DFT results

rev-vdW-DF2 gives CuGaO2 in R3m a formation energy per atom of -1.2 eV/atom. r2SCAN meta-GGA gives Zn4FeGaO7 in P63/mmc a net magnetization of 0.4 μB/atom. PBE0+D3(BJ) gives monoclinic YScAl2O6 in P21/c a calculated electronic band gap of 5.7 eV. PBE0@PBE gives 2H-GaAs a calculated electronic band gap of 1.5 eV. In the lab, GaAs (phase not stated) shows a band gap of 1.42 eV (crystalline material). SevenNet-0 (machine-learned potential) gives tetragonal Zn4HfSiO8 in I-4 a minimum optical phonon frequency ω_min at the Γ point (imaginary modes negative) of 76.74 cm⁻¹. PET-OMAD-S (machine-learned potential) predicts that cubic PdCuAuSn in F-43m (at 5 gigapascals) has a V/N of 15 Å^3/atom. PBE+D3(BJ) predicts that monoclinic HfPtS4 in P2/m (+1% equibiaxial strain in (100)) (remark: without LO-TO splitting) has a highest Γ-point phonon frequency of 343 cm⁻¹. rev-vdW-DF2 predicts that monoclinic Y2Sc3GaN6 in Cm has a CBM effective mass of 0.27 m_e. DFT (PBEsol) gives hexagonal Ta2VN3 in P-6 (-2.25% equibiaxial strain in (0001)) a V/N of 10 Å^3/atom. MEAM (force field) gives rhombohedral MnFe2Co in R-3m a bulk modulus B_0 of 176 GPa. DFT (PBE) predicts that cristobalite-type GeO2 in P41212 (-1.6% equibiaxial strain in (001)) has an a-axis length of 4.997 angstrom, a lattice parameter c of 7.374 angstrom, a mass density of 3.774 g/cc, an average nearest-neighbor distance of 1.780 angstrom, a shortest Ge–X distance (X in the first shell) of 1.780 angstrom and a longest Ge bond length in the first coordination shell of 1.784 angstrom. Experimentally, unstrained GeO2 (tetragonal, P42/mnm) has a density of 6.239 g/cm³ (298 K). Experimentally, unstrained GeO2 (α-cristobalite type, P41212) has a = 4.99, c = 7.06 Å. r2SCAN+D3(BJ) gives MoTe4Br in P-1 (at 1 GPa) a V/N of 29 Å^3/atom.